Calculated properties

Within r2SCAN on PBEsol geometries, antisite mixing between the sublattices of NiAl₃ in No. 62 (degree of long-range order η = 0.00, 1 for perfect order, 0 for a random alloy) (remark: the lattice partly rebuilt itself on relaxing; a cell changed shape, which a film might not allow) is found to have a rough share of the projected density of states at the Fermi level (on Al) of 34 % and a rough share of the projected density of states at the Fermi level (on Ni) of 66 %.